Calculated properties

At the HSE06-D3(BJ)//r2SCAN+rVV10 level, the etch step (*O)3Si(OH) + H2O(g) → (*O)2Si(OH)2 + *OH (H2O breaking the Si-O back bond) on α-cristobalite SiO2(101) with 4.9 NH2 per nm² (1.63 nm² cell) (remark: r2SCAN+rVV10 missed its lab check on barriers; a higher saddle may lie on the way; the surface is metastable, as it has a lower form) shows an activation barrier (from the adsorbed state) of 1.84 eV, a transition-state energy (relative to the separated reactants) of 1.29 eV and a reverse barrier of 1.30 eV.
According to HSE06-D3(BJ)//r2SCAN+rVV10 with a CCSD(T) cluster correction, the etch step (*Si)SiF3 + Br(g) → *Si• + SiBrF3(g) (Br• breaking the last Si-Si back bond; once the site has reacted with 2 F2) on (2×1)-reconstructed Si(100) carrying one F on every dimer atom (periodic surface cell, 1.18 nm² in area) (remark: this method missed its lab check on barriers; a barrierless path may exist; its electronic state is in doubt; semilocal DFT tends to lower or remove radicals' barriers) has an activation barrier (from the adsorbed state) of 0.69 eV.
According to HSE06-D3(BJ)//r2SCAN+rVV10, the etch step (*Ge)(*GeH)2GeH + NF2(g) → (*Ge)(*GeH)2Ge• + NHF2(g) (NF2• taking H) on Ge(110) surface with each topmost Ge atom bonded to one H atom (simulation box with 1.36 nm² in-plane area) (remark: this method missed its lab check on barriers; semilocal DFT tends to lower or remove radicals' barriers) has an activation barrier (from the adsorbed state) of 0.33 eV, a transition-state energy (relative to the separated reactants) of 0.23 eV, a reverse barrier (from the adsorbed products) of 0.61 eV and an overall barrier (largest rise from any state to a later one, desorption included) of 0.33 eV.
At the HSE06-D3(BJ)//r2SCAN+rVV10 level, the etch step (*N)2ZrF2 + HF(g) → (*N)ZrF3 + *NH (HF breaking the Zr-N back bond; once the site has reacted with 1 HF; Zr in place of the reacting Si atom; the site also has a dative bond to *NH; the site also has a dative bond to *NH2) on (0001) surface of β-Si3N4 terminated by NH2 (6.0 nm⁻²) and NH (6.0 nm⁻²) (simulation box with 1.50 nm² in-plane area) (remark: r2SCAN+rVV10 missed its lab check on barriers; a higher saddle may lie on the way; the saddle covers only a later part of the step; the saddle may be that of another motion) shows an activation barrier (from the start of the path) of 0.41 eV, a transition-state energy (relative to the separated reactants) of -0.45 eV and an overall barrier (largest rise from any state to a later one) of 0.41 eV.